According to DFT-PBEsol, Va$_{Li}$[0] (site 2 of 2) in Cl$_8$CrLi$_5$ in #65 (28-atom cell, from the pure elements) has a formation energy of 4.05 eV.
At the DFT (r2SCAN) level, La$_{i}$[0] in Cu$_2$LaNi$_3$ in #191 (36-atom cell, from the pure elements) shows a formation energy of 0.83 eV.
According to DFT (r2SCAN), Va$_{In}$[0] (site 4 of 5) in As$_3$GaIn$_5$P$_3$ in #6 (24-atom cell, from the pure elements) (remark: doubtful) has a formation energy of 4.32 eV.
According to AM05, Mg$_{Sb}$[0] in Mg$_2$Pt$_5$Sb in #55 (32-atom cell, from the pure elements) (remark: doubtful: it includes the strain energy of another functional's geometry) has a formation energy of -0.80 eV.
According to DFT (r2SCAN), In$_{Au}$[0] in Au$_2$Cu$_3$InSn$_6$ in #148 (24-atom cell, from the pure elements) has a formation energy of 0.61 eV.
According to vdW-DF2, Va$_{Zn}$[0] in Al$_6$Ga$_3$Zn$_2$ in #166 (44-atom cell, from the pure elements) (remark: doubtful: it includes the strain energy of another functional's geometry) has a formation energy of -0.44 eV.
At the MACE-MPA-0 (machine-learned potential) level, Pt$_{i}$[0] in Al$_4$GaPt in #70 (24-atom cell, from the pure elements) shows a formation energy of -0.81 eV.
According to hybrid DFT (HSE06), a neutral As-on-Se antisite in a sheet of AsSeCl (36-atom cell, from the pure elements) (remark: doubtful: it includes the strain energy of another functional's geometry) has a formation energy of 1.20 eV.